DFT results

According to r²SCAN, an In atom (bonded to 6 O; 3.74 Å from the defect) at an O vacancy (charge +2; the missing O was bonded to 3 In; nearest metals In at 2.1 Å, In at 2.2 Å, In at 2.4 Å, In at 2.8 Å and In at 3.3 Å) in In2O3 with an amorphous structure (remark: not checked against measurements; a learned potential made the glass; without the cell's charged background, about 0.2 eV higher per unit of positive charge; with the core hole its sign may differ) has an In 1s BE shift (initial state only) vs. mean In BE of the defect-free film of -0.14 eV and an initial-state In 1s core-level binding energy shift relative to the same atom in the defect-free structure of 0.18 eV. At the rev-vdW-DF2 on r²SCAN+rVV10 geometries level, the reaction Si-CH3 + HBr → Si-Br + CH4 of one molecule with one Si-CH3 bond in low-k organosilicate glass (SiCOH) with a 1:3 CH3:Si ratio (Si30C10O55H30 supercell) (single typical site: bond length 1.83 Å, Si under attack with 3 O and 1 C neighbors, departing C with 3 H and 1 Si neighbors and angles to the bond of 110°, 111° and 111°) (remark: the same calculation in r2SCAN+rVV10 missed its lab check on reaction energies; the glass is a bond-switching model) shows an E(reacted glass) + E(gas-phase by-product) − E(pristine glass) − E(gas-phase reactant) of -0.88 eV. According to r²SCAN ΔSCF, a Hf atom (bonded to 5 O at 2.05 to 2.27 Å and 1 H at 2.22 Å; bonded to the added H; 2.0 Å into the orthorhombic Hf0.5Zr0.5O2 from the electrode's outer plane that the polarization points towards) at interstitial H (1.4 Å outside the electrode's outer plane that the polarization points towards) in a stack of W(001)/Hf0.5Zr0.5O2/W(001) heterostructure with Hf0.5Zr0.5O2 in the orthorhombic phase (remark: atoms' shifts narrowly missed their lab check; one small model of the interface; without the defect, a final state screened by an electron from the metal, up to 1 eV under the poorly screened one; a final state screened by an electron from the metal, up to 1 eV under the poorly screened one; the frozen core made Hf's shifts 21% too large in test molecules) has a ΔEB(Hf 4f) relative to the same atom in the defect-free system of 0.16 eV. According to PBEsol, a single tungsten adatom on Ta(110) whose surface layer is a quarter Cr (remark: not checked against measurements; the added element's arrangement is assumed) has an Ed (hopping, easiest direction) of 1.913 eV and an activation energy for adatom exchange with a surface atom of 0.638 eV. According to ωB97X-D3(BJ), the gas-phase reaction HfCpCl3 + cyclo[OSiH2OSiH2OSiH2OSiH2] → Hf(OSiH2OSiH2OSiH2OSiH2(cyclo[CHCHCHCHCH]))Cl3 (second reactant: a molecular model of a siloxane ring of four Si; surface modeled: silica) (remark: another of the model's groups binds in the highest saddle, which may lie too low) has a zero-point energy correction to the activation enthalpy from separated reactants (singlet pathway) of 2.5 kJ/mol. At the harmonic transition-state theory on optB88-vdW//rev-vdW-DF2 level, the reaction Ti(CH3)Cl3* + SiCl3* → Ti(CH3)Cl2* + SiCl4* on Si-terminated C49-TiSi2(021) (axes a < c < b) (remark: the same calculation in rev-vdW-DF2 missed its lab check on barriers; the surface itself rearranges; the path may rise further; only an estimate, as no saddle converged; further bonds break past the saddle) shows a log10 kb (s⁻¹ per site, unit coverages) at 300 °C of 11.7. According to harmonic transition-state theory on r²SCAN+rVV10//rev-vdW-DF2, SiF2I2(ads) → SiF2I(ads) + I(ads) on NiSi(010) (Ni/Si termination, b < a < c) (remark: the same calculation in rev-vdW-DF2 missed its lab check on barriers) has a decadic logarithm of the forward rate coefficient in s⁻¹ at 200 °C of 11.1, a decadic logarithm of the forward rate coefficient in s⁻¹ at 300 °C of 11.3, a decadic logarithm of the forward rate coefficient in s⁻¹ at 400 °C of 11.5, a log10 kb (s⁻¹ per site, unit coverages) at 300 °C of -3.3 and a log₁₀ of the surface reaction probability per collision from the gas phase at 300 °C of -0.3. At the ωB97X-D3(BJ) level, gaseous Co(CH2CHCH2)(SiH2Cl)Cl(CO)2 (remark: a species has a lower, rearranged form) shows a dipole moment μ of 3.46 D. At the HSE06 level, an O vacancy with one H 2.0 Å away (charge 0; as H on metal; the missing O was bonded to 1 In, 1 Ga and 1 Zn; the metals nearest to the vacant site are Ga at 1.7 Å, In at 2.3 Å, Zn at 2.6 Å, Zn at 2.9 Å and Ga at 3.4 Å) in a-InGaZnO (In:Ga:Zn = 2:1:1) (remark: not checked against measurements; a learned potential made the glass) shows an energy measured from the midpoint of the two neighbouring charge states' energies (never thermodynamically stable if positive) of 1.14 eV. At the harmonic transition-state theory on RPBE//rev-vdW-DF2 level, TaBr5* → TaBr4* + Br* on the Al-terminated Al3Ta(110) surface with 5.0 C2H5/nm² preadsorbed (simulation cell of 1.4 nm² in the surface plane) (remark: the layer rearranges into a higher form than its reference, and a lower one may exist; may be too fast, as any rise to the separated fragments isn't counted; the reactant is unbound in this method, so this means little) shows a decadic logarithm of the forward rate coefficient in s⁻¹ at 200 °C of 0.0, a decadic logarithm of the forward rate coefficient in s⁻¹ at 300 °C of 2.2 and a decadic logarithm of the forward rate coefficient in s⁻¹ at 400 °C of 3.8. According to RPBE ΔSCF on r²SCAN+rVV10 geometries, a C atom (bonded to 2 H, C and Ru) of intact adsorbed RuCpEt(CO)2 on clean Cu(111) surface (surface coverage 1.14 nm⁻²) (remark: its lab check passed, but had no case like this) has a C 1s core-level binding energy relative to EF (calibrated against one experimental peak) of 284.13 eV. According to r²SCAN, P21/c HfO2 with 3.12% of the cations replaced by Y and 3.12% by V (0 GPa, Hf30YVO64 quasirandom supercell, single configuration) (remark: not checked against measurements) has a smallest pseudocubic lattice constant of 5.118 Å, an intermediate pseudocubic lattice parameter of 5.170 Å and a largest of the three pseudocubic cell lengths of 5.317 Å.